Calculated properties

* hexagonal AlCo3MoTa3 in P-6m2: DFT (PBEsol) formation energy from the elements 0.1 eV atom⁻¹